Computed values

Ba₂LiAg₃In₄ (P4̄m2, #115) / PET-OMat-S (machine-learned potential) / volume 27.9 Å³ per atom
Ti₂N₂BrI (Pmm2, #25) / rev-vdW-DF2 / shear modulus (Hill average) 31.63 GPa / Young's modulus (Hill average) 76.80 GPa / Poisson's ratio (Hill average) 0.214